Calculated properties

Within r²SCAN, O vacancy in low-density a-InGaZnO₄ (density 4.75 g/cm³) (sample-averaged) (remark: a learned potential made the glass; not checked against measurements) is found to have a long-range migration enthalpy E_m from the ground-state site, q = +2 of 1.53 eV.